Computed values

| formula | symmetry | system | method | Δz above the unrelaxed step-edge atoms [Å] | lateral offset from the unrelaxed step edge toward the lower terrace [Å] | d_min(Pt-Cu) [Å] |
|---|---|---|---|---|---|---|
| copper | No. 225 | platinum as a solute on the (100) face, surface: vicinal (9 1̄ 1), unreconstructed, step direction: [011], terrace width: 11.4 Å, line density: 1 Pt per 7.6 Å of step, site: step edge, substituting Cu | GGA-PBEsol | -0.01 | -0.08 | 2.52 |